Computed values

At the vdW-DF-cx level, orthorhombic VNi5 (No. 65) (remark: doubtful: it includes the strain energy of another functional's geometry) shows an E_form of -0.18 eV atom⁻¹.

According to MS2, tetragonal AuInSb2 (No. 123) has an E_form of 0.10 eV atom⁻¹.